When the cesium erbium sulfide CsErS2 (R-3m, rhombohedral) is calculated with r²SCAN+rVV10 (remark: 4f moments left out), the net magnetic moment μ is 0.00 μB/atom. We ran r2SCAN on the (011) face of KHg2-type Al2Sr and found that its vacuum work function is 2.72 eV. When the (001) face of platinum zinc phosphide Pt5ZnP (P4/mmm, tetragonal) (same orientation, cut at a different position) is calculated with r2SCAN, the surface energy is 1.57 J m⁻². We ran band alignment in G0W0 (on r²SCAN's bands) on the (010) face of β-lithium gallate and found that its IP (G0W0) is 8.85 eV and its G0W0 electron affinity of the most stable surface is 2.63 eV. We ran RPBE on the (112) face of lanthanum rhodium phosphide LaRhP (I4_1md, tetragonal) and found that its C adsorption energy (RPBE) is 2.80 eV, its E_ads of CH3 (RPBE) is 0.56 eV and its ΔE(*C) − ΔE(*CH3) (GGA-RPBE) is 2.24 eV. When YTeBr (Pmmn, orthorhombic) is calculated with rev-vdW-DF2, the density is 4.76 g cm⁻³ and the decomposition energy ΔE_d (compound minus competing phases) is 18 meV per atom. When NV⁻ in 3C-SiC (back-site Sn, [¹³C] = 2.48%, [²⁹Si] = 1.8%) is calculated with r²SCAN broken-symmetry total energies, the energy of the spin-zero state above the triplet is 0.16 eV. When TiC on nitride planes Al·Al·Al·Al·Al·Al·Al·Al·Al·Al·Al·Al·Al·Al on GaN at −1.9% strain, In in channel plane 2 is calculated with LDA (remark: planes in order from the GaN), the 2DEG density is 21.4 10¹²/cm², the barrier height (mean) is 2.43 eV, the minimum rumpling of a nitride plane is 0.58 Å, the depth of the two-dimensional electron gas is 3.47 Å and the intersubband energy separation ΔE is 1.05 eV.